Calculated properties

[r2SCAN meta-GGA] IrNiLuB (P1): net magnetic moment μ = 0.00 μB/atom
[r2SCAN+rVV10] AgLu₄C₂I (P6̄m2): net magnetic moment μ = 0.12 μB/atom